Formula; Space group; System; Functional; Remark; Result
MgAu₄Zn₂Al; R3̄m, No. 166; silicon atom occupying an aluminum lattice site (Si_Al), 1 in 4; DFT (r2SCAN); -; "lattice constant a 4.507 Å; lattice constant c 22.09 Å; mean distance from the doped site to its 8 nearest neighbours 2.719 Å; change in volume per atom 0.282 %"
ordered TiIn₀.₅Ga₀.₅; P4/mmm, No. 123; (110) slab, 6.1 Å film; SevenNet-l3i5 (machine-learned potential); -; surface energy 1.18 J/m²
TiVO₃; P2₁/m, No. 11; (110) slab, 9.8 Å film; DFT (PBEsol); -; surface energy 1.47 J/m²
Fr₃IrF₆; Fm3̄m, No. 225; neutral oxygen interstitial defect (Oᵢ), 30-atom cell; r2SCAN+D3(BJ); -; net spin moment of the cell 2 μB
Au7AgGa2Sb2; I4/mmm; neutral Au vacancy (10-fold site), 24-atom cell; hybrid DFT (HSE06); -; density of states within about 0.4 eV of the Fermi level 0.330 states/eV per atom
SrIrGe₃; I4mm, No. 107; (100) slab, 13.3 Å film; hybrid DFT (HSE06); -; density of states within about 0.2 eV of the Fermi level 0.345 states/eV per atom
SnWMoS₆; Cm, No. 8; ultrathin sheet, 2 layers; rVV10; -; cleavage energy 0.43 J/m²
La2Pd6Al; P-3m1; (10-10) surface, 19.8 Å film; HSE12s; -; work function 3.14 eV
Ag₃GaBi₃S₈; R3̄m, No. 166; neutral vacant bismuth site (Vac_Bi), 30-atom cell; DFT (r2SCAN); -; "mean outward shift of the defect site's first shell of neighbours 0.018 Å; largest shift of a host atom 0.160 Å"
Ti₄N₄SO; Cm, No. 8; -; evGW@r2SCAN; -; computed band gap 3.89 eV
La₂Rh₂Au; P4/mbm, No. 127; (100) slab, 3.7 Å film; hybrid DFT (HSE06); doubtful: it includes the strain energy of another functional's geometry; surface energy 1.01 J/m²
MoRh₂Cu; I4/mmm, No. 139; (100) slab, 3.8 Å film; DFT (PBEsol); -; work function 5.09 eV
zircon-type yttrium orthovanadate; -; selenium atom occupying a vanadium lattice site (Se_V), 1 in 6; DFT (r2SCAN); -; "net spin moment of the cell 1 μB; largest spin moment on one atom 0.173 μB"
SrAg₇Zn₅; C2, No. 5; neutral native silver interstitial (Agᵢ), 26-atom cell; SOGGA; -; density of states within about 0.4 eV of the Fermi level 0.318 states/eV per atom
Ba₂CaUO₆; P2₁/c, No. 14; -; HSEsol; -; computed smallest direct gap 4.223 eV
Co₂AgAl₃; P4/mmm, No. 123; neutral vacant aluminum site (Vac_Al) (8-fold site), 24-atom cell, from the pure elements; SevenNet-l3i5 (machine-learned potential); -; formation energy 3.19 eV
Sr₂Ca₃Zn₂; C2/m, No. 12; -; DFT (LDA); -; lowest optical phonon at the zone centre (negative if imaginary) 65.91 cm⁻¹
CuFeSb; P4/nmm, No. 129; (100) slab, 5.8 Å film; hybrid DFT (HSE06); -; work function 4.35 eV
Tl₂CdGeS₄; I4̄2m, No. 121; (100) slab, 11.5 Å film; DFT (PBEsol); -; surface energy 0.19 J/m²
MnRhNiAl; F4̄3m, No. 216; -; PET-OMat-S (machine-learned potential); -; lowest optical phonon at the zone centre (negative if imaginary) 177.4 cm⁻¹
Ta4WRu; -; (110) film, about 9 Å thick, with Co for the outermost Ru; DFT (PBEsol); doubtful; density of states within about 0.2 eV of the Fermi level 0.776 states/eV per atom
Hf2WAlGa2; C2/m; -; MACE-MPA-0 (machine-learned potential); -; volume 17.0 Å³ per atom
Ca₃HfZr₂N₆; C2/m, No. 12; (100) slab, 21.1 Å film; DFT (PBEsol); -; surface energy 1.06 J/m²
Mn₃PtS₈; R3̄m, No. 166; neutral manganese-on-sulfur antisite (Mn_S) (next to 3 Mn), 24-atom cell; rVV10; -; "mean outward shift of the defect site's first shell of neighbours 0.478 Å; largest shift of a host atom 0.519 Å"